Simulation summary

compound	symmetry	case	theory	remark	result
Ga2AlPAs2	Imm2	-	DFT-PBEsol	-	K_0 75 GPa
NiAgS4	P2/c	neutral S on the Ni site, vs. pure elements, 24 atoms/cell	DFT-HSE06	doubtful: it includes the strain energy of another functional's geometry	formation enthalpy 2.08 eV